Computed values

Q: What does r2SCAN give for an O vacancy with added N near the interface of amorphous Al2O3 on amorphous InGa3Zn2O8 (0.7 Å into the amorphous Al2O3 from interface 1) (remark: one site in one model; the glass itself may hold the carrier; includes a wider rearrangement of the stack; the same calculation in HSE06 missed its lab check)?
A: The transition level above valence band of amorphous InGa3Zn2O8 (+1/0) is 0.94 eV.